DFT results

Within HSE06, Ag2CuAsS4 (space group I-4) is found to have a calculated band gap of 1.3 eV.